DFT results

Crystal, Symmetry, Theory, Result
HfZr3O8, "P-4m2, no. 115", HSE06, calculated band gap 5.82 eV
MgSn3Zn2O6, P3m1, PBE, crystal density 5.012 g cm⁻³; mean nearest-neighbor separation 2.086 Å; lattice constant a 3.390 Å; lattice constant c 20.21 Å; average Sn-site bond length (4 nearest neighbors) 2.490 Å